First-principles data

PdPt₂B (Imma)
functional: r²SCAN
mean Bader effective charge Q_B of Pd: -0.03 e
mean Bader effective charge Q_B of Pt: -0.29 e
mean Bader effective charge Q_B of B: 0.60 e

Nb₁₈P₃O₅₀ (P1)
functional: r²SCAN
mean Bader effective charge Q_B of Nb: 2.88 e
mean Bader effective charge Q_B of P: 2.80 e
mean Bader effective charge Q_B of O: -1.21 e

C13H8CuN4O6 (P-1)
functional: r2SCAN+rVV10
mean Bader effective charge Q_B of Cu: 1.20 e
mean Bader effective charge Q_B of C: 0.69 e
mean Bader effective charge Q_B of O: -1.20 e
mean Bader effective charge Q_B of N: -1.27 e
mean Bader effective charge Q_B of H: 0.27 e

KAgNpS3 (Cmcm)
functional: r²SCAN
mean Bader effective charge Q_B of K: 0.85 e
mean Bader effective charge Q_B of Ag: 0.28 e
mean Bader effective charge Q_B of Np: 2.02 e
mean Bader effective charge Q_B of S: -1.05 e

V₅W₅Si₆ (Amm2)
functional: r²SCAN
mean Bader effective charge Q_B of V: 0.88 e
mean Bader effective charge Q_B of W: 0.26 e
mean Bader effective charge Q_B of Si: -0.95 e

Mg₈Rh₂Pd (C2/m)
functional: r²SCAN
mean Bader effective charge Q_B of Mg: 1.45 e
mean Bader effective charge Q_B of Rh: -4.00 e
mean Bader effective charge Q_B of Pd: -3.59 e

PbNi₆Mn₂Te₃O₁₈ (P6₃/m)
functional: r2SCAN+U
mean Bader effective charge Q_B of Pb: 1.50 e
mean Bader effective charge Q_B of Ni: 1.32 e
mean Bader effective charge Q_B of Mn: 1.59 e
mean Bader effective charge Q_B of Te: 3.37 e
mean Bader effective charge Q_B of O: -1.26 e

Li₂AgNpCl₈ (P1̄)
functional: r2SCAN+U
mean Bader effective charge Q_B of Li: 0.91 e
mean Bader effective charge Q_B of Ag: 0.86 e
mean Bader effective charge Q_B of Np: 2.37 e
mean Bader effective charge Q_B of Cl: -0.63 e